- Fe8NbZr3 (space group #160): r²SCAN + spin-orbit coupling magnetocrystalline anisotropy K 0.022 MJ/m³, magnetocrystalline anisotropy energy 0.0030 meV per magnetic atom
- CuNi3 (space group #187): r²SCAN + spin-orbit coupling magnetocrystalline anisotropy K -0.37 MJ/m³, magnetocrystalline anisotropy energy -0.033 meV per magnetic atom